Calculated properties

Compound  Case  Functional  Cell volume per cation at the saddle point [Å³]  Transition-state c/a ratio  Calculated Eg (at the transition state) [eV]
wurtzite GaN with Zn on 16.7% of the cation sites and Si on 16.7% of the cation sites  (0001) film at +2% biaxial strain, one quasi-random Ga32Zn8Si8N48 cell, lowest unconstrained path found for polarization reversal in 48 formula units  r2SCAN+rVV10  23.01  1.605  1.74